First-principles data

1. klockmannite CuSe in P63/mmc, -2.4% biaxial strain in the (0001) plane: DFT-LDA strain normal to the (0001) plane 1.165 %